the reaction Ti(NH3)Br4* → Ti(NH2)Br4* + H* on N/Ti-terminated TiN(100) / optB88-vdW//rev-vdW-DF2 (remark: the same calculation in rev-vdW-DF2 missed its lab check; a much lower path may exist) / ETS − EIS, with the adsorbed reactant as initial state 1.70 eV
bixbyite Sc2O3, N dopant on an O site (NO), charge -1, atom: Sc with 1 N at 2.07 Å and 5 O at 2.10 to 2.20 Å, 2.1 Å from the defect / r2SCAN ΔSCF (remark: such values missed their lab check, which had only other elements) / scandium 2p core-electron binding energy minus its value at the same site in the defect-free lattice -1.01 eV / Sc 2p core-level binding energy shift relative to the average over Sc sites in the perfect crystal -1.03 eV / initial-state contribution to the Sc 2p core-level shift relative to the same site in the perfect crystal -0.77 eV / final-state term of the Sc 2p CLS (referenced to the equivalent site in the defect-free bulk) -0.24 eV